First-principles data

Q: What does r2SCAN+rVV10 give for the etch step *Hf + *OH + HF(g) + HF(g) → *Hf-F + HF(g) + H2O(g) (HF turning OH into H2O, with a second HF as the proton's relay) on hydroxylated monoclinic HfO₂(1̄11) with 2.3 terminal OH, 2.3 bridging OH and 2.3 H₂O per nm² (periodic surface cell, 1.31 nm² in area)?
A: The length of the new Hf-F bond in the product is 1.99 Å.